Calculations on BaPtSn3 (No. 107) with r2SCAN+SOC yield an electronic DOS in a window of about ±0.2 eV centered on the Fermi energy of 0.308 states/eV per atom. With r²SCAN, we obtain for NaSnCl3 (sodium tin trichloride) (No. 161) a mean high-frequency relative permittivity of 3.027, a n_∞ (orientational average) of 1.740 and a signed birefringence (n_ε − n_ω) of -0.015.